DFT results

[PBE+D3(BJ)] 1T-PtSSe, two-dimensional (2D) nanosheet, 4 layers: cleavage energy Ecl = 0.7 J/m^2
[DFT-PBEsol] Al3P2As (Imm2), (010) surface, 17.6 Å film: E_vac − E_CBM = 4.6 eV
[PET-OMat-S+D3(BJ) (machine-learned potential)] Hf2SSe3 (#12), two-dimensional (2D) nanosheet, 2 layers: cleavage energy Ecl = 0.4 J/m^2
[r2SCAN+rVV10] CsCl-type RuTi, (110) surface, 6.5 Å film: near-Fermi-level density of states (DOS, window half-width ≈ 0.2 eV) = 0.659 states/eV per atom
[DFT (LDA)] CdHgZnTe3 (Imm2), (010) surface, 9.2 Å film: ionization potential (IP) = 5.4 eV
[PET-OMAD-S (machine-learned potential)] molybdenum diphosphide (#12), (100) surface, 7.4 Å film: γ_surf = 1.7 J/m^2
[DFT-PBEsol] titanium monoxide, (11-20) surface slab, about 8 Å thick, with Co for the outermost Ti: work function Φ = 4.4 eV
[DFT-PBEsol] GeBi2Sb2Te7 (#164): calculated widest band gap in the vicinity of the Fermi level = 0.206 eV, calculated energy gap between occupied and unoccupied states = 0.206 eV
[PET-OMat-S (machine-learned potential)] TaWN2 (#8), (010) surface, 4.5 Å film: γ_surf = 1.3 J/m^2
[DFT-r2SCAN] Pb3SSeTe (P3m1), neutral Se-on-Pb antisite (next to 3 S and 3 Se), 24-atom cell: calculated widest band gap in the vicinity of the Fermi level = 0.767 eV, calculated energy gap between occupied and unoccupied states = 0.767 eV
[DFT-PBE] ScZnInO4 (#160), Ti(Sc), 1 in 4 (remark: doubtful): net spin magnetization integrated over the cell = 0.250 μB, largest local spin magnetic moment μ_spin = 0.077 μB
[PBE+D3(BJ)] Ga2AsBi (R3m), Sb substituting for As, 1 in 13 (remark: doubtful: it includes the strain energy of another functional's geometry): substitutional energy = 0.1 eV
[PW91] T2-MgAl2C2 (#164), (10-11) surface, 10.5 Å film: ionization potential (IP) = 3.6 eV
[DFT-PBE] MnGaGe (#129), (100) surface, 5.9 Å film: near-Fermi-level density of states (DOS, window half-width ≈ 0.2 eV) = 0.745 states/eV per atom, largest local spin magnetic moment μ_spin = 2.855 μB
[DFT-PBE] yttrium niobate (#4): CBM effective mass = 1.52 mₑ
[DFT-PBE] TaMoS2Se2 (#187), Sb(S), under -3% of biaxial strain in the (0001) plane (on the ordered crystal's own axes), 1 in 8 (remark: doubtful): near-Fermi-level density of states (DOS, window half-width ≈ 0.4 eV) = 0.540 states/eV per atom
[HSE06@PBE] GeSi3O8 (#71): calculated VBM–CBM gap = 5.5 eV
[DFT-PBE] barium orthostannate (#139), (001) surface, 20.2 Å film: E_vac − E_CBM = 1.4 eV
[DFT-PBE] Cu2GaAlO4 (P-3m1), (11-20) surface, 5.9 Å film: average nearest-neighbor distance ⟨dNN⟩ = 1.841 Å, slab thickness between the outermost nuclei = 4.735 Å, shortest interatomic distance d_min = 1.780 Å
[DFT-PBE] Si5C4Ge (Cm), neutral Si vacancy (next to 3 C), 30-atom cell, from the pure elements: defect formation enthalpy ΔHf = 0.7 eV
[DFT-r2SCAN] CoNi2Si6 (#139), (100) surface, 3.8 Å film: near-Fermi-level density of states (DOS, window half-width ≈ 0.2 eV) = 0.478 states/eV per atom
[DFT-PBEsol] CsRbNiF6 (F-43m), Sr substituting for Rb, 1 in 4: net spin magnetization integrated over the cell = 1 μB, largest local spin magnetic moment μ_spin = 0.180 μB
[revPBE] Cd2P3I (#15), (001) surface, 11.1 Å film (remark: doubtful: a missing or small moment may come from starting with too little spin, or none): ionization potential (IP) = 4.9 eV
[HSE06@PBE] SnSiO4 (#113), (100) surface, 8.9 Å film: E_vac − E_CBM = 5.3 eV